Computed values

TiW2Mo4Al in R3m, -2% uniaxial strain along [0001] by r2SCAN => mean transverse strain 0.621 %